DFT results

With GGA-PBEsol, we obtain for a Cu-for-Ir substitution in cubic Laves phase YIr₂ (1 out of 16) a ΔE_sub of 0.5 eV.
With GGA-PBEsol, we obtain for a Fe-for-Ti substitution in VTiCN (R3m, No. 160) (1 out of 7) a ΔE_sub of 3.8 eV.
With PET-OMat-S+D3(BJ) (machine-learned potential), we obtain for a Ti-for-Zr substitution (6-fold site) in η-Zr₄Ru₂N (1 out of 16) a ΔE_sub of -0.4 eV.
With SevenNet-l3i5 (machine-learned potential), we obtain for a W-for-Nb substitution (6-fold site) in Nb₃B₂ (P4/mbm, No. 127) (1 out of 18) a ΔE_sub of 0.7 eV.
Calculations on I substituting for Se in WMo3Se2Te6 (P-6m2) (1 in 6) with WC (remark: doubtful: it includes the strain energy of another functional's geometry) yield a ΔE_sub of 1.1 eV.
Calculations on a Cd-for-In substitution (next to 3 As and 1 P) in ordered In₀.₅Ga₀.₅P₀.₅As₀.₅ (P3m1, No. 156) (1 out of 8) with MACE-MPA-0 (machine-learned potential) yield a ΔE_sub of 0.3 eV.
Calculations on Cl substituting for Se (next to 3 Mo) in NbMoS2Se2 (P3m1) (1 in 8) with MS2 (remark: doubtful: it includes the strain energy of another functional's geometry) yield a ΔE_sub of 0.5 eV.
Calculations on Sn substituting for As in ZnSiAsBi (R3m) (1 in 7) with PET-MAD-S 1.6 (machine-learned potential) yield a ΔE_sub of 1.7 eV.